DFT results

compound & symmetry & case & theory & calculated E_gap [eV] \\
\hline
C₁₈H₄F₄N₄S₄ & P1̄ & external pressure of 1.5 GPa & r2SCAN+D3(BJ) & 1.1 \\
NaAg₃HfTe₄ & P4̄3m & - & sX-LDA & 2.2 \\
Rb2MgCl2Br2 & I4/mmm & - & DD-r2SCANH & 7.5 \\
Mn₆Fe₃Co₂Ni & Cm & (001)-plane biaxial strain: +1% & r2SCAN+rVV10 & 0.0 \\